First-principles data

formula & symmetry & case & theory & lowest ω$_{opt}$(Γ) (< 0 if imaginary) [cm-1] \\
\hline
chalcopyrite silver indium diselenide & I$\bar{4}$2d & -1% (001) biaxial strain & PET-OMat-S (machine-learned potential) & 26.91 \\
O4 Si1 Sn1 & P6$_3$mc & - & MACE-MPA-0 (machine-learned potential) & -133.4 \\
C5 Si3 & P$\bar{4}$3m & - & DFT (PBE) & 383.4 \\
silicon dioxide (SiO$_2$) & I4$_1$/amd & under uniaxial strain of -0.8% in the [100] direction & non-SCC DFTB (tight binding) & 383.9 \\
Fe1 Mn1 Ni9 Pd1 & Amm2 & - & PET-OMat-S (machine-learned potential) & 97.20 \\
strontium peroxide (SrO$_2$) & I4/mmm & constrained to the SrN$_2$ lattice & PET-OMAD-S (machine-learned potential) & -215.9 \\
ZrSiO4 & F-43m & - & rigid-ion Morse (force field) & 75.07 \\
C1 Hf5 N4 & R$\bar{3}$m & - & SevenNet-0 (machine-learned potential) & 61.19 \\